First-principles data

[PET-OMAD-S (machine-learned potential)] W2RuAg in Cmmm (remark: without LO-TO splitting): highest Γ-point phonon frequency = 239 cm-1